Simulation summary

* Be5CdSe6 in P31m, #157, carriers: holes: a model fitted to full electron-phonon transport (PBEsol, on bands fitted to HSE06's, with spin-orbit coupling) highest direction-averaged hole power factor (PF), modeled by a fit to full matrix elements 7.9 μW/(cm K²)